DFT results

Mo3V2 (P4/mmm, no. 123) | PBEsol | formation energy -0.12 eV per atom